Formula  Case  Theory  Remark  Result
BaTiO₃ perovskite with combined Bi_Ba and K_Ba substitution (1 and 1 per 8 f.u.)  most favorable arrangement found, cell and ions relaxed, space group Cm (No. 8), referred to pseudo-cubic axes a ≤ b ≤ c  PBEsol on r²SCAN+rVV10 geometries  not checked against measurements; functionals give different space groups  average Born effective charge of Ba along the a axis 2.76 e; mean Born effective charge Z*bb of Ba 2.76 e; Born effective charge along c averaged over all Ba ions 2.92 e; average Born effective charge of K along the a axis 1.22 e; mean Born effective charge Z*bb of K 1.22 e; Born effective charge along c averaged over all K ions 1.19 e
perovskite BaZrO₃ with 1 Al_Zr and 1 Nb_Zr substitutions in 8 formula units  lowest arrangement found, stress-free, space group Pm-3m, pseudocubic axes a ≤ b ≤ c  PBEsol on r²SCAN+rVV10 geometries  not checked against measurements  average Born effective charge of Ba along the a axis 2.76 e; mean Born effective charge Z*bb of Ba 2.76 e; Born effective charge along c averaged over all Ba ions 2.76 e; average Born effective charge of Zr along the a axis 6.12 e; mean Born effective charge Z*bb of Zr 6.12 e; Born effective charge along c averaged over all Zr ions 6.12 e